Computed values

According to r²SCAN, Ti$_{3}$CO$_{3}$ (P2$_{1}$/m) has a shear modulus of 113 GPa, a Young's modulus of elasticity of 278 GPa, a Poisson coefficient of 0.22, a crystal density of 4.54 g cm⁻³, a K of 156 GPa and a universal anisotropy index A^U of 0.72.